Calculated properties

With rev-vdW-DF2//r²SCAN+rVV10, we obtain for SiHCl3 on unpassivated AlN(10-10) (coverage 1.08 per nm², intact) (remark: not checked against measurements; partly dissociated, with a bond stretched by over 18%; at best metastable, as a reacted form is lower in r2SCAN+rVV10) an adsorption energy E_ads (negative = exothermic) of -2.74 eV.
Calculations on an O atom (neighbours Zn at 1.83 Å (which has 3 O), Zn at 1.90 Å (4 O), Zn at 1.98 Å (4 O); 2.98 Å from the defect) at an O vacancy (charge +2; the missing O was bonded to 4 Zn; nearest metals Zn at 1.9 Å, Zn at 2.1 Å, Zn at 2.4 Å, Zn at 3.0 Å and Zn at 3.3 Å) in amorphous ternary oxide containing gallium and zinc in a mole ratio of 1 to 2 (1 eV broadening, energy scale calibrated to ZnO's measured peak) with LAK with a full core hole on r²SCAN geometries (remark: not checked against measurements; a learned potential made the glass) yield an O K-edge XANES peak height (absolute cross section, peak 1 of 4) of 0.88 Mb, an O K-edge XAS peak cross-section (peak 2 of 4) of 0.74 Mb, an O K-edge absorption cross section at the 3rd of 4 peaks of 0.58 Mb and a σ_peak (O K-edge, peak 4 of 4) of 0.46 Mb.
Calculations on the reaction As-Se + HF → As-F + H-Se of one molecule with one As-Se bond in amorphous phase of As2Se3 (at one 2.4 Å bond picked as typical, with the attacked As bonded to 3 Se, and the leaving Se to 2 As at an angle of 106° to the bond) with r²SCAN on r²SCAN+rVV10 geometries (remark: barely checked against measurements; a learned potential made the glass; probably about 0.2 eV too low, to judge by coupled cluster on molecules; the highest of 2 saddles; a higher saddle may lie on the way) yield an E(TS) − E(free molecule) − E(empty glass) of 1.10 eV and a reaction barrier measured from the molecule's most stable state beside the bond of 1.29 eV.
With RPBE + a Boltzmann size-effect model, we obtain for CaNiIn4 (Cmcm) (averaged over orientations, single crystal with fully diffuse surfaces) (remark: not checked against measurements; its bulk resistivity comes from a calculation that missed its lab check) a thin-film resistivity at 295 K and 5 nm thickness of 34.4 μΩ cm, a thin-film resistivity at 295 K and 10 nm thickness of 26.2 μΩ cm, a thin-film resistivity at 295 K and 20 nm thickness of 21.8 μΩ cm and a thin-film resistivity at 295 K and 50 nm thickness of 19.2 μΩ cm.
With r²SCAN+rVV10, we obtain for a slab model of the orthorhombic Pca21 HfO2 (111) surface (free-standing, 10 cation layers) (polar axis c, bare) (remark: this method missed its lab check) a percentage change from bulk in the separation of cation layers 7 and 8 (labelled from the positively polarised face) of 0.7 %, a percentage change from bulk in the separation of cation layers 8 and 9 (labelled from the positively polarised face) of 0.6 % and a percentage change from bulk in the separation of cation layers 9 and 10 (labelled from the positively polarised face) of 0.2 %.
With rev-vdW-DF2, we obtain for isolated Al adatom on an unsupported SnO monolayer (remark: the same atoms are lower as another defect; such values missed their lab check) an acceptor ionization energy (0/−) of 2.35 eV, a transition level ε(0/−) measured down from the CBM of 0.69 eV and a position of the 0/-1 defect transition level relative to E_vac of -3.23 eV.
With LAK on r²SCAN geometries, we obtain for a Ga atom (with a share of the trapped electrons; neighbours O at 1.84, 1.84 and 1.89 Å; nearest metal In at 2.74 Å; 1.67 Å from the defect) at an O vacancy with one H 3.6 Å away (charge -1; as H on metal; the missing O was bonded to 3 In; the metals nearest to the vacant site are Ga at 1.7 Å, In at 1.7 Å, In at 2.3 Å, In at 3.1 Å and In at 3.1 Å) in amorphous multicomponent oxide with In, Ga and Zn cations in a mole ratio of 3:1:1 (remark: such values missed their lab check; a learned potential made the glass; it may ionize in a larger cell; metals trap two of the electrons, and in HSE06 such forms are almost never as stable as charge +1) a ⁷¹Ga C_Q of 9.6 MHz and an asymmetry parameter of the nuclear quadrupole interaction of 0.52.
With PBEsol ΔSCF on HSE06 geometries, we obtain for an added F atom (bonded to 1 Si at 1.68 Å; 2.4 Å into the amorphous SiO2 from the interface at the Si face (0001) of 4H-SiC) at a regular C-C bond with added 2 F (charge -2; 0.2 Å into the amorphous SiO2 from the interface at the Si face (0001) of 4H-SiC) in a stack of SiO2 on the polar planes of SiC (4H polytype, model 4) (remark: atoms' shifts narrowly missed their lab check; one small model of the interface; the passivant doesn't stay bonded at the defect) a F 1s XPS peak position in binding energy (4H-SiC VBM at zero, calibrated to one measured peak) of 682.06 eV.
Calculations on the reaction Ti-O + HCl → Ti-Cl + H-O of one molecule with one Ti-O bond in amorphous TiO2 (at one 2.03 Å bond picked as typical, with the attacked Ti bonded to 6 O, and the leaving O to 3 Ti at angles of 107° and 118° to the bond, in the product) with r²SCAN+rVV10 (remark: a learned potential made the glass; other bonds change too; the molecule splits at another bond first) yield a partial charge of the attacked titanium from Bader analysis of 2.32 e, an AIM charge on the departing oxygen atom of -1.28 e, a Bader charge on the Cl atom of the molecule of -0.61 e and a net atomic charge of the transferred H from Bader analysis of 0.68 e.
With r²SCAN on HSE06 geometries, we obtain for Co on In's site in bixbyite In2O3 (Ia-3) (charge -1, spin 3/2, on the In site with 6 O at a mean 2.19 Å, about C2 symmetry) a total net spin on cobalt atoms of 2.71 electrons, a total net spin on indium atoms of 0.01 electrons and a total net spin on oxygen atoms of 0.28 electrons.
Calculations on the reaction MoH2Cp2* → MoHCp2* + H* on Mo(321) precovered with 10.8 NH per nm² (1.67 nm² cell) with r²SCAN+rVV10//rev-vdW-DF2 (remark: the same calculation in rev-vdW-DF2 missed its lab check on clean surfaces' barriers; a pose with a barely broken bond is lower; an adsorbed state may be short-lived; no saddle, as the path falls straight to the products; the top lies below the separated reactants or products) yield an E_max(proposed path) − E(adsorbed reactant) of -0.27 eV.
Calculations on interstitial vanadium diffusion in β-SiC (path: the lowest for long-range travel, charge +2) with r2SCAN (remark: a change of spin could lower the barrier; a rival form or path lies close; not checked against measurements) yield a lowest eigenvalue of the saddle-point elastic dipole tensor relative to the orientation-averaged ground state (positive for lattice expansion) of -12.9 eV, an intermediate principal value of the saddle-point elastic dipole tensor relative to the orientation-averaged ground state (positive = expansive) of 3.3 eV and a maximum eigenvalue of the elastic dipole difference P_saddle − ⟨P_gs⟩, with ⟨ ⟩ the average over orientations (positive = expansive) of 19.7 eV.